[optB88-vdW//rev-vdW-DF2] reaction Ir(MeCp)(cod)* → Ir(cyclo[CCH2CH2CHCHCH2CH2CH])(MeCp)* + H* on Ir(211), cod: 1,5-cyclooctadiene (remark: this method puts whole depositions too far uphill): reaction energy (each species adsorbed separately) = -1.32 eV
[r²SCAN+rVV10] amorphous hydrogenated silicon nitride (SiN:H) with 20 atomic percent hydrogen (simulation cell Si44N62H26), one NH3 molecule, min.-energy site, 1 cell, d(center–nearest atom) = 1.89 Å in pristine glass, min. contact d(H···N) = 1.78 Å (remark: not checked against measurements; the glass is a bond-switching model; for the intact gas, which may also react with the glass): solution energy (from the free gas, negative if bound) = -0.82 eV, zero-point correction to the solution energy = 0.17 eV
[RPBE-D3//r²SCAN+rVV10] Si2H6 adsorbed on the bare a-InGaZnO4 surface (a = amorphous), coverage 0.86 per nm², reacted: split into SiOH3 (with O from the surface, unbound) and SiH3 (on O), 1 Si-Si bond opened (remark: not checked against measurements; one small patch, and a learned potential made the glass; other products may be lower): reactive adsorption energy from the gas (negative if exothermic) = -2.48 eV
[r2SCAN] wurtzite AlN with B on 4.17% of the cation sites, (0001) film at -3% biaxial strain, one quasi-random Al46B2N48 cell, single domain (remark: not checked against measurements): piezoelectric constant e33 = 0.88 C/m², piezoelectric constant e31 = -0.73 C/m², piezoelectric constant e15 = -0.49 C/m², piezoelectric constant e31,f of a clamped film = -0.94 C/m²
[r²SCAN+rVV10] rock salt-type GaN:In (8.33% of cations), fully relaxed, single Ga44In4N48 SQS (remark: this method missed its lab check): energy relative to the wurtzite phase = 857.2 meV per formula unit
[transition-state theory on rev-vdW-DF2//r²SCAN+rVV10] OH-terminated a-HfO2, 6.7 OH/nm², etch step *Hf + *OH + HF(g) + H2O(g) → *Hf-F + H2O(g) + H2O(g) (HF turning OH into H2O, with H2O as the proton's relay), 1.19 nm² surface cell (remark: not checked against measurements; one patch of a glass that a learned potential made; the barrier may be largely the molecule's release from another site; the products lie above the transition state): log10 of the rate constant of crossing the barrier in s⁻¹ (from the adsorbed state, 25 °C) = 7.3, log10 of the rate constant of crossing the barrier in s⁻¹ (from the adsorbed state, 250 °C) = 9.6, log10 of the rate constant of crossing the barrier in s⁻¹ (from the adsorbed state, 600 °C) = 10.8
[CCSD(T)//ωB97X-D3(BJ)] SeF⁻ + F dissociation channel of electron attachment to an isolated SeF2 molecule (remark: not checked against measurements): thermochemical threshold energy at 0 K = 1.33 eV
[r²SCAN+rVV10] GaN with 33.3% cation-site In doping in the layered-hexagonal (h-BN-type) phase, layers held planar, epitaxially strained to the (0001) plane of the wurtzite phase at 0% biaxial strain, single Ga32In16N48 SQS: effective coordination number of Ga = 3.2, mean bond length of Ga = 1.861 Å, effective coordination number of In = 3.5, mean bond length of In = 2.075 Å, effective coordination number of N = 3.0, mean bond length of N = 1.903 Å